Within r²SCAN, Zn3Ti4N7 (R3) is found to have a formation energy per atom of -1.09 eV atom⁻¹.